RPBE//r2SCAN+rVV10 run on Br/Ge(100)-(2×1) with Br-Ge-Ge-Br dimers, etch step (*Ge)GeBr3 + HCl(g) → *GeH + GeBr3Cl(g) (HCl breaking the last Ge-Ge back bond; once the site has reacted with 2 Br2), in-plane cell area of 1.28 nm² (remark: not checked against measurements; includes the strain of a crowded layer) finished: binding energy of the reactant to the surface (negative if bound) = 0.03 eV
RPBE on rescaled r2SCAN geometries run on tungsten silicide WSi2 (I4/mmm), V_Si–N complex, N coordinated by 1 Si and 4 W (remark: not checked against measurements) finished: binding energy E_b between the vacancy and the N interstitial (zero-point vibrations omitted, positive if binding is favourable) = 1.44 eV, N–vacancy binding energy (relative to interstitial N, positive for attraction, with r2SCAN ZPE correction) = 1.48 eV
DFT-r2SCAN run on interstitial Na in amorphous Hf41Si11N48, seeded in the largest open-volume sites and relaxed, site-averaged (remark: this method missed its lab check; a learned potential made the glass; other atoms move most in some hops; single hops understate the barrier to diffusion) finished: energy barrier of the most facile single hop = 1.13 eV, solution energy at the saddle point of the lowest-barrier hop, relative to bulk Na = 1.60 eV
RPBE run on barium tin oxide BaSnO3 (Pm-3m), cubic perovskite, uniaxial tension along [111], lateral stresses relaxed (remark: past the first instability in r2SCAN) finished: tensile Cauchy stress σ at a strain of 27.5% = 28.3 GPa, tensile Cauchy stress σ at a strain of 30% = 28.8 GPa, tensile Cauchy stress σ at a strain of 32.5% = 28.7 GPa, tensile Cauchy stress σ at a strain of 35% = 28.2 GPa, tensile Cauchy stress σ at a strain of 37.5% = 28.0 GPa